[DFT (PBEsol)] Ti₂Co (#140), (100)-oriented surface, 11.6 Å slab: density of states within about 0.2 eV of the Fermi level = 1.418 states/eV per atom
[r2SCAN meta-GGA] Mn2ZnGa (P4/mmm): density of states within about 0.4 eV of the Fermi level = 0.553 states/eV per atom, spin polarisation near the Fermi level = -35.27 %, largest spin moment on one atom = 3.360 μB
[BLYP] inverse Heusler Mn₂CoAl (#216) (remark: doubtful): largest spin moment on one atom = 2.341 μB
[r2SCAN meta-GGA] BaPt₄Al₆ (#187), neutral Al-on-Pt antisite defect (9-fold site), 33-atom simulation cell: mean outward shift of the defect site's first shell of neighbours = 0.080 Å, largest shift of a host atom = 0.093 Å